Simulation summary

Within ωB97M-V/SMD//B3LYP-D4, the intermediate in the aqueous cleavage of the Ga-P bond of Ga(OH)₂(H₂O)-PH₂ (a cluster model of GaP) by water (2 further explicit waters, in pure water, hydrolysis; at this point: with the bond whole and no new group other than water on the metal) is found to have a Ga-P Wiberg bond order (bond to the leaving group) of 0.35 and an intrinsic atomic orbital charge on the leaving P of 0.19 e.